First-principles data

At the optB88-vdW//rev-vdW-DF2 level, the reaction Al(hfac)Cl2* → AlCl2* + hfac* on Al/Cu-terminated η2-CuAl(001) (axes b < c < a) (hfac: hexafluoroacetylacetonate) (remark: this method puts whole depositions too far uphill) shows a reaction energy with each species adsorbed separately of 0.75 eV. At the r²SCAN+rVV10//rev-vdW-DF2 level, the H adatom on Si-precovered tetragonal WSi₂(112) (Si termination plus 7.2 Si adatoms/nm²) (in-plane cell area 1.24 nm²) (remark: the same calculation in rev-vdW-DF2 missed its lab check on clean surfaces; the surface itself rearranges; an adsorbed state may be short-lived) shows a formation energy with H₂(g) as the reference state of -0.58 eV and a change in adsorption energy relative to the clean surface (positive = weaker binding) of 0.11 eV. According to PBEsol on rescaled r²SCAN geometries, B at a vacancy trap site in V in Im-3m (B coordinated by 14 V, vacancy formation energy included, relative to α-rhombohedral boron) (remark: not checked against measurements; run without spin, though r2SCAN would give the crystal moments) has an E_sol (no ZPE) of 0.26 eV. According to PBEsol, the band of the C-H stretch of CH bonded to two C and Ru (the lower in wavenumber of 2 such; 4 modes per cell) at the reacting site after the step RuCp2 → Ru(C5H5)* + C5H5* on clean Ru(0001) (in-plane cell area of 1.0 nm²) (remark: the product may have lower forms) has an avg. bond length (stretching bonds) of 1.095 Å. At the HSE06-D3(BJ)//r²SCAN+rVV10 level, the reaction H2 → H* + H* (dissociative adsorption) on bare InP(110) facet (A = 1.47 nm² per surface cell) (remark: not checked against measurements) shows a ΔE_ads before reaction (negative if bound) of -0.12 eV, a product energy referenced to the separated reactants of 0.09 eV and an E_rxn at the most stable site found (product vs. separated reactants) of -0.35 eV. According to transition-state theory on r²SCAN+rVV10, one H2O molecule in a-GeSe (at the limiting aperture of a single model cell, centered 2.07 Å from the closest atom of the undeformed glass, with a nearest contact of 2.00 Å from diffusant H to network Se) (remark: not checked against measurements; a learned potential made the glass; bonds of the glass change; what the saddle joins is unconfirmed; the barrier is only a lower bound for its path; a lower path may be missing; uncertain by an order of magnitude or more; a real film may be far more permeable) has a decimal logarithm of the permeability P (mol m⁻¹ s⁻¹ Pa⁻¹) of that simulation cell in the dilute-gas limit at 200 °C of -25.9 and a decimal logarithm of the permeability P (mol m⁻¹ s⁻¹ Pa⁻¹) of that simulation cell in the dilute-gas limit at 400 °C of -22.9. According to LAK on r²SCAN geometries, an O atom (bonded to 3 In and 1 Zn at 2.02 to 2.19 Å) in a-InZnO (In:Zn = 5:1) (undefected host, quenched structure no. 6) (remark: such values missed their lab check; a learned potential made the glass) has an oxygen-17 quadrupolar coupling C_Q of -1.45 MHz. At the PBEsol ΔSCF on r²SCAN+rVV10 geometries level, a C atom (bonded to 3 H and N; C-N 1.49 Å) of intact adsorbed Hf(NEtMe)4 on amorphous SiO2 with 4.1 F per nm² (coverage 0.69 per nm²) (remark: not checked against measurements; one small patch, and a learned potential made the glass; the surface is metastable, as it has a lower form) shows a core-level C 1s binding-energy shift relative to C bonded to 3 H and N in gaseous Hf(NEtMe)4, a mean over 4 such atoms of 0.68 eV. At the HSE06 level, Si on C's site in 3C-SiC in F-43m (3C polytype, charge +1, spin 1/2, about Cs symmetry, nucleus: Si with 3 C at 1.85 Å and 1 Si at 2.24 Å, 2.24 Å from the atom with the most spin) (remark: the isotropic part lacks core polarization) shows a smallest-magnitude principal value of the ²⁹Si hyperfine tensor of 22.4 MHz, a ²⁹Si A-tensor principal component of second-largest magnitude of 22.7 MHz and a largest-magnitude principal component of A(²⁹Si) of -51.0 MHz. At the PBEsol on r²SCAN geometries level, vacancy-mediated migration of Zn in MoP in P-6m2 (P-site substitutional–vacancy pair, vacancy also on the P site) (remark: not checked against measurements) shows a solute–vacancy binding enthalpy at 0 K (positive when the pair is bound) of -0.02 eV. At the RPBE on r²SCAN geometries level, In on W's site in amorphous Ru46W28N26 (mean over sites) (remark: not checked against measurements; a learned potential made the glass; only 1 site gave a value; sites were chosen for an easy hop of the host's atom) shows an Eb(solute–V_W), neighbouring pair, positive for attraction of -0.46 eV and a difference in vacancy-mediated diffusion activation energy from W self-diffusion, taken as barrier difference less vacancy binding energy of 0.38 eV. According to RPBE ΔSCF on r²SCAN+rVV10 geometries, a Zr atom (in C9H24N3Zr; bonded to 3 N, H and C, and to 2 O of the surface) of reacted Zr(NEtMe)4 (split into C9H24N3Zr (on Mo and O) and C3H8N (on Mo)) on Mo(110) surface with a 1/2 ML (2×1) oxygen overlayer in threefold sites (surface concentration Γ = 0.55 nm⁻²) (remark: not checked against measurements; other products may be lower; less sure for a transition metal in a compound) has a core-level Zr 3d5/2 binding-energy shift (relative to Zr bonded to 4 N in gaseous Zr(NEtMe)4, after adding the adsorbate-free surface's work function) of 0.37 eV. According to RPBE//rev-vdW-DF2, Hf(CH3O)(MeCp)(CH3) adsorbed on Hf/N-terminated HfN(100) (remark: the same calculation in rev-vdW-DF2 missed its lab check) has a formation energy taking Hf(s), CH₄(g), H₂O(g) and H₂(g) as the reference states of 6.61 eV. At the HSE06+rVV10 on r²SCAN+rVV10 geometries level, one Ca atom on free-standing monolayer 1H-MoS2 with Nb in place of one Mo (remark: not checked against measurements) shows a penetration barrier through the sheet from the landing site of 7.61 eV. At the HSE06 on r²SCAN geometries level, an In atom (bonded to 5 O; to 6 O without the defect; 3.79 Å from the defect) at interstitial H (charge +1; as a hydroxyl; nearest metals Zn at 2.3 Å, Zn at 2.5 Å, In at 2.6 Å, In at 2.9 Å and Zn at 2.9 Å) in amorphous In-Zn oxide (In:Zn = 1:3) (remark: such values missed their lab check, which had only other elements; a learned potential made the glass; includes a lasting rearrangement of the glass) shows a ¹¹⁵In quadrupolar coupling constant C_Q of 293 MHz. According to HISS, an interstitial Ni atom in monoclinic HfO₂ (M_tot = 0 μ_B at q = 0, M_tot = 1 μ_B at q = -1) (remark: one charge is never the lowest (negative U)) has a ΔQ in the one-dimensional configuration coordinate diagram (0/-1) of 2.69 amu^½ Å and a largest shift in atomic position between the relaxed 0 and -1 charge states of 0.18 Å. According to TASK on r²SCAN+rVV10 geometries, the TiN/o-HfO₂/TiN stack in short circuit ((001)-oriented Pca2_1 film, Ti-terminated (111) electrodes) (8 cation planes thick, rock-salt TiN strained to fit the film, abrupt single-domain model, polarization counted from cubic fluorite, with 1/2 O added and 1/2 H added for each outermost cation at its top interface, polarized away from the top interface) (remark: not checked against measurements) has a shift in the top-electrode electron injection barrier, referenced to the stoichiometric interface of -0.03 eV. According to r2SCAN, a defect pair of an interstitial H atom and W at the Hf position in HfZrO₄ in Pc (total spin moment of 2 μB in the +1 charge state and 1 μB in the 0 charge state, with a metastable structure in the 0 charge state) (remark: the host also self-traps holes; such values missed their lab check) has an emission linewidth at 0 K for hole capture by the 0 charge state of 0.51 eV. According to ωB97M-V//ωB97X-D3(BJ), the homogeneous gas reaction in which TiH₂F₂ and BH₃ swap ligands to yield TiH₃F and BH₂F (remark: not checked against measurements) has a ΔHr(T = 298 K) of 80.3 kJ/mol, a Gibbs free energy change for the reaction at 100 °C and 1 bar of 77.0 kJ/mol, a Gibbs free energy change for the reaction at 200 °C and 1 bar of 76.2 kJ/mol, a Gibbs free energy change for the reaction at 300 °C and 1 bar of 75.4 kJ/mol and a Gibbs free energy change for the reaction at 400 °C and 1 bar of 74.6 kJ/mol. According to optB86b-vdW on r²SCAN geometries, an interstitial Li atom in Ti₃SiC₂ in P6₃/mmc (remark: not checked against measurements) has a dissolution energy of Li, referenced to bulk Li of 1.34 eV. At the r²SCAN on HSE06 geometries level, F on O's site next to Zn on Al's site in alpha-Al2O3 in R-3c (charge +1, spin 1/2, about C1 symmetry, nucleus: Al with 6 O at 1.85 to 1.95 Å, 1.95 Å from the atom with the most spin) shows a ²⁷Al quadrupolar coupling constant of 3.81 MHz and a site spin magnetisation (Voronoi-cell integration) of -0.005 electrons. At the HSE06 level, a near-interface arsenic vacancy in the Al₂O₃/In-terminated InAs(001) stack (interface 1 (Al₂O₃ on the upper cation-terminated (001) face of InAs), 2.0 Å into InAs, bonded to 4 In) (remark: one site in one model; one charge is only metastable; a nearby site is lower; a lower state of another sort isn't counted; includes a wider rearrangement of the stack; the defect moves or rebonds away from this site; not converged with the cell's size; a charge may be bound only by the small cell; this method missed its lab check) shows an ε(+1/0) − E_VBM, InAs of 1.11 eV, a CTL (+1/0) depth below the InAs CBM of -0.86 eV, a (+1/0) charge transition level above the VBM of amorphous Al₂O₃ of 3.45 eV and an energy from the +1/0 transition level up to the amorphous Al₂O₃ CBM of 1.98 eV. According to r2SCAN, GaSb in F-43m (fully relaxed (111)[1-10] shear deformation) has a linear-elastic shear modulus of 28.6 GPa. According to RPBE on rescaled r²SCAN geometries, a neutral Si vacancy in NbSi2 in P6222 (removed Si referred to the pure element) (remark: not checked against measurements) has a ΔEf of 2.31 eV.